Simulation summary

MoP (molybdenum phosphide), slab cut parallel to the (110) plane, film thickness ~8 Å | HSE12 | average DOS within approximately ±0.2 eV of the Fermi level 0.416 states/eV per atom
Ir2AuSi2 (101) surface [I4/mmm, #139], 3.5 Å slab | r2SCAN+SOC (remark: doubtful: it includes the strain energy of another functional's geometry) | specific surface energy 1.81 J/m²
ZnTe [F-43m] | HSE12s | calculated width of the largest electronic gap close to EF 2.385 eV | calculated energy separation between the highest filled and lowest empty states 2.385 eV; vs measured: band gap = 2.26 eV (cubic, 300 K)
TiSi6C7 [Imm2, #44], B-for-C substitution (site 2 of 4), dopant: B, 7.14% | HSE06 | calculated width of the largest electronic gap close to EF 0.644 eV | calculated energy separation between the highest filled and lowest empty states 0.000 eV
Cu2InAlSSe3 [P1, #1] | r2SCAN+D4 | calculated width of the largest electronic gap close to EF 0.849 eV | calculated energy separation between the highest filled and lowest empty states 0.849 eV
TiSiO4 (titanium orthosilicate) [P63mc, #186], (10-10) facet, 4.8 Å slab | r2SCAN+rVV10 | valence band maximum below the vacuum level 6.42 eV
MnRuCoGa (110) surface [F-43m, #216], 8.2 Å slab | HSE06 (remark: doubtful: it includes the strain energy of another functional's geometry) | specific surface energy 1.43 J/m²
ScInN2 [Pmc21], (010) surface, 18.3 Å film | TASK | valence band maximum below the vacuum level 5.11 eV
La2Zn3AlGe4 [P-4m2] | r2SCAN | formation enthalpy -0.47 eV atom⁻¹
Pd5Pt7Al4 [Amm2] | PBEsol (remark: doubtful) | extinction coefficient at 589 nm 3.901 | index of refraction at 193 nm 1.726
La2In (001) surface [Pnma, #62], 4.9 Å slab | r2SCAN | electron work function 3.14 eV
NiAgBi2 [P-3m1, #164] | LDA | Debye characteristic temperature from elastic data 197.4 K
LiBaP [P63/mmc], (11-20) surface, 6.7 Å film | WC | valence band maximum below the vacuum level 3.04 eV
PtSi4P4 [P1], Ga substituting for Si (site 4 of 4), 1 in 16 | PET-MAD-S 1.6 (machine-learned potential) | substitution energy E_sub -0.60 eV
YPo [Fm-3m], (10-10) surface, 5.1 Å film | r2SCAN | ⟨dNN⟩ 3.165 Å | separation of the film's two opposite outermost atomic planes 4.309 Å | minimum atomic pair distance r_min 3.103 Å
La2BiTe (11-20) surface [R-3m, #166], 4.6 Å slab | MACE-MPA-0 (machine-learned potential) | specific surface energy 0.67 J/m²
ScAg3Al2 [P63/mmc, #194], Nb-for-Sc substitution, 1 in every 6 substituted | mBEEF | average DOS within approximately ±0.4 eV of the Fermi level 0.394 states/eV per atom
NaAg3ZrSe4 [P-43m, #215] | HSE06 | cell parameter a 6.353 Å | density 4.881 g cm⁻³ | ⟨dNN⟩ 2.641 Å | avg. distance from Se to its 5 NNs 2.715 Å
Mg2ScCu [P4mm, #99] | OFR2 | average DOS within approximately ±0.4 eV of the Fermi level 0.597 states/eV per atom
CaPdNiP2 (100) surface [I-4m2, #119], 8.0 Å slab | r2SCAN | electron work function 3.89 eV
HfZr2Cr2N5 [C2/m], (100) surface, 10.4 Å film | PBEsol | specific surface energy 1.79 J/m²
Hf2ZrTiN4 [C2/m] | r2SCAN | average DOS within approximately ±0.2 eV of the Fermi level 0.363 states/eV per atom
Zn2Ga3Al3 [Immm], (010) surface, 9.9 Å film | HSE06 | calculated electronic band gap 0.00 eV
MgPd6Ga8 [R-3], (0001) surface, 10.3 Å film | MS-PBEl (remark: doubtful: it includes the strain energy of another functional's geometry) | specific surface energy 1.17 J/m²